First-principles data

Ca4CI4 (I4/mmm) by PBEsol => cell volume per atom 28.4 Å^3/atom
TiCo2Ni (P4/mmm), (100) biaxial strain, ε = -1.6% by MACE-MPA-0 (machine-learned potential) => E(ε) − E(0) 6.637 meV atom⁻¹, mean in-plane stress σ∥ (positive = tensile) -5.794 GPa
B20 CoSi, (001) biaxial strain, ε = +1.5% by PET-MAD-S 1.6 (machine-learned potential) => E(ε) − E(0) 5.828 meV atom⁻¹, mean in-plane stress σ∥ (positive = tensile) 5.736 GPa
TaWS2Se2 (P3m1), (0001) biaxial strain, ε = +1.2% by PBE => near-Fermi-level density of states (DOS, window half-width ≈ 0.2 eV) 0.422 states/eV per atom